CrMoSe4 (P-6m2)
functional: r²SCAN+rVV10
energy of formation: -0.7 eV per atom

Zr2MnAu (P4/mmm)
functional: DFT (r2SCAN)
site moments (Zr): -0.55 μB
site moments (Mn): 3.65 μB

Pd4PtZn5 (P4/mmm)
functional: DFT (r2SCAN)
interband ε2 (3 eV): 9.3
interband ε2 (5 eV): 6.6

Li2Ba4Cd3P6 (Cmcm)
functional: r²SCAN+rVV10
elastic constant (C44): 32.2 GPa
elastic constant (C55): 37.2 GPa
elastic constant (C66): 42.8 GPa